Computed values

r2SCAN meta-GGA predicts that nitrogen substituting for oxygen in amorphous indium zinc oxide with In:Zn = 1:5 (at an O site with original Zn–O bonds of 2.08 and 2.08 Å and In–O bonds of 2.20 and 2.31 Å) (remark: a learned potential made the glass; not checked against measurements, and a related check on crystals missed; a single hole may be bound too weakly; one site in one model) has a (1+/0) charge transition level below the CBM of 0.57 eV, a (0/1-) charge transition level below the CBM of 0.42 eV, a (1+/0) charge transition level above the VBM of 0.38 eV and a (0/1-) charge transition level above the VBM of 0.53 eV.
binary-encounter-Bethe (BEB) theory on Hartree-Fock orbitals with an ωB97M-V threshold predicts that gaseous TiCl2(NH3) (name: amminedichlorotitanium) (remark: not checked against measurements; Hartree-Fock's electronic state may differ from DFT's) has a peak value of the total electron ionisation cross-section Q_ion of 13.1 Å² and an electron impact energy at maximum σ_ion of 72 eV.